Calculated properties

Within r2SCAN+U+rVV10, MnPbKBr5 [C2/c] is found to have a mean Bader atomic volume of potassium of 23.7 Å^3, a mean Bader atomic volume of lead of 25.5 Å^3, a mean Bader atomic volume of manganese of 15.3 Å^3 and a mean Bader atomic volume of bromine of 43.2 Å^3.
Within r2SCAN, GaIr2Sc [Fm-3m] is found to have a bare Drude plasma energy of 2.24 eV, a lowest volume plasmon energy E_p of 15.14 eV, a solar absorptance of an opaque sample of 46 %, a visible light transmittance of a 10 nm film of 19 % and an absorptive part ε_2 of the interband dielectric function averaged from 800 to 2500 nm of 32.
Within r2SCAN+rVV10, FeIn2Se4 [I-4] is found to have a m_h (∥ ab) of 3.5 m₀ and a m*_h,∥c of 31 m₀.
Within r2SCAN+rVV10, AuAgCl2 [C2/m] is found to have a mean Bader atomic volume of silver of 18.7 Å^3, a mean Bader atomic volume of gold of 25.2 Å^3 and a mean Bader atomic volume of chlorine of 24.0 Å^3.
LiNp4O12 [P-1] was studied in r2SCAN shifted to the HSE06 gap, where its zero-frequency electronic refractive index equals 2.09, its electronic contribution to the dielectric constant equals 4.37, its n(589 nm) equals 2.16, its long-wavelength birefringence equals 0.114, its optical birefringence at 589 nm equals 0.132 and its Abbe number (ν_d) equals 20.
Within r2SCAN+rVV10, C20H28Cu3N4O16 [P-1] is found to have an effective valence band density of states (300 K) of 3e+20 cm^-3, a valence-band separation E_v1 − E_v2 within the VBM spin channel of 0.18 eV and an energy spacing ΔE between the α- and β-spin valence-band tops of 0.34 eV.
Within r2SCAN, Sc8MgS4 [I4/m] is found to have an optical dielectric constant (real part, 633 nm) of 0.71 and an imaginary relative permittivity (2nk) at 633 nm of 12.
Within r2SCAN, La2Rh2Sb [Immm] is found to have a perceptual lightness L* of 75, an a* value of -1, a b* of 2 and a metric chroma C*_ab of 2.
CdBi2Ba3O9 [P-3m1] was studied in r2SCAN, where its ΔE_f equals -1.9 eV/atom.
Within HSE06, CoZnSr3O6 [P-1] is found to have a theoretical band gap of 2.9 eV.
NiMgBaF6 [P-31c] was studied in r2SCAN+U, where its valence-band separation E_v1 − E_v2 within the VBM spin channel equals 0.00 eV and its energy spacing ΔE between the α- and β-spin valence-band tops equals 0.12 eV.
ZnMnCr2 [P4mm] was studied in r2SCAN, where its ΔE_f equals 0.0 eV/atom.
Zr7In [Fm-3m] was studied in r2SCAN, where its optical dielectric constant (real part, 633 nm) equals -5.5 and its imaginary relative permittivity (2nk) at 633 nm equals 13.
Within r2SCAN, Pd2IrRuLa8 [P2/m] is found to have a ΔE_f of -0.5 eV/atom.
Within r2SCAN+rVV10, Cs4H2ClF [Imma] is found to have a chlorine electric field gradient (V_zz) of -0.27 ×10²¹ V/m², an asymmetry parameter of the electric field gradient at Cl of 0.28, a size of the Cl NMR quadrupolar coupling C_Q of 0.539 MHz, a highest pure quadrupole resonance frequency of chlorine of 0.273 MHz, a fluorine electric field gradient (V_zz) of 0.179 ×10²¹ V/m² and an asymmetry parameter of the electric field gradient at F of 0.69.
U2Tc3Si5 [P4/mnc] was studied in r2SCAN, where its atomic volume equals 16 Å³ per atom.